First-principles data

We ran DFT (r2SCAN) on a randomly substituted solid solution of Lu2Ru1.5Sn0.5O7 [Fd-3m] and found that its mean nearest neighbour distances (Ru–O) is 1.99 Å and its mean nearest neighbour distances (Sn–O) is 2.04 Å.

When a (010) slab of monoclinic BaLaBi2S6 [P2_1/c] (BaS-terminated, with BaS beneath, from the bulk band edges) is calculated with r2SCAN+rVV10, the ionization energy is 4.0 eV.

We ran r2SCAN with HSE06 band edges on N_Se in orthorhombic CuBSe2 [Pna2_1] (4a site (0.06, 0.6, 0.66), most favorable growth conditions for the defect) and found that its formation energy with Fermi level at valence band top (charge 0) is 3.14 eV and its formation energy with Fermi level at valence band top (charge -1) is 3.21 eV.

We ran DFT (r2SCAN) on a (100) slab of orthorhombic KBaAsO4 [Pnma] (K-terminated, with O, 2 O, As and BaO beneath, from the bulk band edges) and found that its electron affinity is 1.3 eV.